Mg2RuIn2 (space group Pn-3m) | r²SCAN | formation enthalpy -0.16 eV atom⁻¹
BaB2C2 (space group #140) | r²SCAN | formation enthalpy -0.30 eV atom⁻¹